Calculated properties

trigonal Mg2BaP2 [P-3m1, no. 164], on the lattice of BaCd2P2 by PET-OMat-S (machine-learned potential) => lowest optical phonon at the zone centre (negative if imaginary) 95.41 cm⁻¹
CrCl3, sheet by DFT (r2SCAN) => magnetic moment 0.75 μB/atom
Al2InGa3N3Sb3 [P31m] by HSEsol => calculated band gap 0.00 eV
tetragonal VCoSi2 [P4/mmm, no. 123] by optB86b-vdW => calculated band gap 0.00 eV
rhombohedral GaFeBi2O6 [R3, no. 146] by DFT (PBEsol) => volume 12.2 Å³/atom
rhombohedral CdMgSe2 [R-3m, no. 166], on the lattice of MgZnSe2 by vdW-DF-cx => calculated band gap 0.82 eV
trigonal Zn2EuCSe [P3m1, no. 156] by MACE-MPA-0 (machine-learned potential) (remark: without LO-TO splitting) => highest zone-center phonon 437 cm-1
monoclinic Sn2Ag3Ni3 [Pm, no. 6] by PET-OMat-S (machine-learned potential) (remark: without LO-TO splitting) => highest zone-center phonon 215 cm-1
delta′-dititanium nitride, -3% biaxial strain in the (001) plane by optB88-vdW => density of states at the Fermi level 0.351 states/eV per atom
rhenium ditelluride (ReTe2), 2D slab, on the lattice of WTe2 by DFT (PBE) => density of states within about 0.2 eV of the Fermi level 0.845 states/eV per atom, spin polarisation near the Fermi level 61.85 %, largest spin moment on one atom 0.793 μB
tetragonal MnSnBa2O6 [P4/mmm, no. 123] by SevenNet-l3i5 (machine-learned potential) (remark: not the ground state) => elastic constant C44 84.74 GPa
NiCuIn2 [P2/m] by DFT (LDA) => density of states within about 0.4 eV of the Fermi level 0.348 states/eV per atom